- CaB3O5(OH) in No. 33, (110) surface, outermost layer H, subsurface O and H: r2SCAN vertical relaxation of surface hydrogen (negative towards the centre of the slab) 0.00 Å
- Mg4(CN2)N2 in No. 62, (102) surface, outermost layer N (out of MgCN5), subsurface C (out of MgC), Mg (out of MgC), Mg, MgN, MgCN4 (out of MgCN5) and 2 N: r2SCAN vertical relaxation of surface nitrogen (negative towards the centre of the slab) -1.69 Å
- TmNiGa in No. 62, (101) surface, outermost layer TmNi, subsurface Tm: r2SCAN vertical relaxation of surface nickel (negative towards the centre of the slab) -0.70 Å, vertical relaxation of surface thulium (negative towards the centre of the slab) -0.17 Å
- Ba2Bi2O2S3 in No. 12, (010) surface, outermost layer S (out of Ba2Bi2O2S3), subsurface Ba2Bi2O2S2 (out of Ba2Bi2O2S3) and Ba2Bi2O2S3: r2SCAN+rVV10 vertical relaxation of surface sulfur (negative towards the centre of the slab) -0.47 Å
- YTi4N6 in No. 63, (130) surface, outermost layer half a plane of YN, subsurface N: r2SCAN vertical relaxation of surface nitrogen (negative towards the centre of the slab) 0.06 Å, vertical relaxation of surface yttrium (negative towards the centre of the slab) -0.03 Å
- Hg2ZnS3 in No. 36, (110) surface, outermost layer S, subsurface HgZnS: r2SCAN vertical relaxation of surface sulfur (negative towards the centre of the slab) 0.04 Å
- DyCrB4 in Pbam, (100) surface, ending in B (out of DyCrB2) over B, DyCrB (out of DyCrB2) and B: r2SCAN vertical relaxation of surface boron (negative towards the centre of the slab) -0.31 Å
- low-temperature phase MnBi in P63/mmc, (0001) surface, ending in half a plane of Mn over Bi: r2SCAN vertical relaxation of surface manganese (negative towards the centre of the slab) -0.24 Å
- CaZn in Cmcm, (110) surface, ending in Ca over Zn: r2SCAN vertical relaxation of surface calcium (negative towards the centre of the slab) -0.20 Å
- anhydrite (CaSO4) in Cmcm, (100) surface, ending in O over CaSO2: r2SCAN vertical relaxation of surface oxygen (negative towards the centre of the slab) -0.04 Å
- TaCoGe in No. 62, (001) surface, outermost layer Co, subsurface Ge: r2SCAN vertical relaxation of surface cobalt (negative towards the centre of the slab) -0.23 Å
- Sc4SiS2 in No. 63, (001) surface, outermost layer half a plane of ScSi, subsurface Sc: r2SCAN vertical relaxation of surface silicon (negative towards the centre of the slab) -0.45 Å, vertical relaxation of surface scandium (negative towards the centre of the slab) -0.03 Å